DFT results

PtCrO2 (space group No. 12), -1.5% axial strain in the [001] direction; PBE; average volume per atom 11.3 Å3/atom
PZT 50/50 (space group No. 25); MACE-MPA-0 (machine-learned potential); average volume per atom 14.7 Å3/atom
TiSnO4 (space group No. 51); MACE-MPA-0 (machine-learned potential); average volume per atom 27.4 Å3/atom
Pb6SSe3Te2 (space group No. 6), -3% axial strain in the [001] direction; PBEsol; average volume per atom 29.3 Å3/atom
wurtzite gallium antimonide; PET-OMat-S (machine-learned potential); average volume per atom 30.0 Å3/atom
ordered Hg0.25Zn0.75S (space group No. 6); PET-MAD-S 1.6+D3(BJ) (machine-learned potential); average volume per atom 20.7 Å3/atom
HfGeSi2O8 (space group No. 44); SevenNet-l3i5+D3(BJ) (machine-learned potential); average volume per atom 9.5 Å3/atom
SnSi3CGe3 (space group Cm), +1.2% uniaxial strain along [001]; PBE; average volume per atom 20.5 Å3/atom
HgBa2CuO4 (space group No. 123), -1.5% biaxial strain parallel to (001); LDA; average volume per atom 16.7 Å3/atom
CdGa (space group Pnma); PBEsol; average volume per atom 20.4 Å3/atom
ordered Sc0.5In0.5N (space group No. 166), +1.5% axial strain in the [0001] direction; PBEsol; average volume per atom 12.1 Å3/atom
ordered Ge1.5Sn1.5N4 (space group No. 6), +1% axial strain in the [001] direction; PET-OMat-S (machine-learned potential); average volume per atom 14.9 Å3/atom